Zr2CoCuSn2 (space group P-4m2); DFT-PBEsol; cell volume per atom 18.9 Å3/atom
Ca1 O1 Ti3 (space group Cmcm); DFT-PBEsol; cell volume per atom 18.1 Å3/atom
Ir2 Sn2 Sr3 (space group Pbcm); DFT (r2SCAN); cell volume per atom 27.0 Å3/atom
Ta2Cr2C3 (space group R-3m); DFT-PBEsol; cell volume per atom 10.6 Å3/atom
Pt7 Sb3 (space group I4/mmm); DFT (r2SCAN); cell volume per atom 18.3 Å3/atom
BaRh2Si9 (space group C2/c); DFT-PBEsol; cell volume per atom 17.1 Å3/atom
Cu1 Rh48 W15 (space group Fmm2); DFT (r2SCAN); cell volume per atom 14.0 Å3/atom
Ac2BiTe (space group Pmmn); DFT (r2SCAN); cell volume per atom 39.4 Å3/atom